4H-SiC(0001) surface with every top-layer Si capped by one H, after 6.1 H per nm² are exchanged for Cl, in-plane supercell area: 0.98 nm2 | r2SCAN+rVV10 (remark: on the hexagonally stacked one of this polytype's two terraces; this method missed its lab check on level shifts) | vacuum-level shift ΔE_vac from the unmodified surface, with the slab-interior potential as reference: 0.64 eV
OH-terminated Si(111) face (OH:Si = 1:1 in the top layer) after 7.8 OH per nm² are replaced by Cl, in-plane supercell area: 1.15 nm2 | rev-vdW-DF2//r2SCAN+rVV10 (remark: r2SCAN+rVV10 missed its lab check on level shifts) | vacuum-level shift ΔE_vac from the unmodified surface, with the slab-interior potential as reference: 1.39 eV
hydroxylated monoclinic ZrO2 (001) surface with 7.5 bridging OH/nm², after uptake of 7.5 HCl/nm², in-plane supercell area: 1.07 nm2 | RPBE//r2SCAN+rVV10 (remark: a rebuilt layer, which a real surface needn't reach) | vacuum-level shift ΔE_vac from the unmodified surface, with the slab-interior potential as reference: 1.27 eV
initially bare hexagonal La2O3(0001), after adsorbing 7.5 HCl per nm², 1.20 nm² cell | rev-vdW-DF2//r2SCAN+rVV10 (remark: a rebuilt layer, which a real surface needn't reach) | vacuum-level shift ΔE_vac from the unmodified surface, with the slab-interior potential as reference: 0.67 eV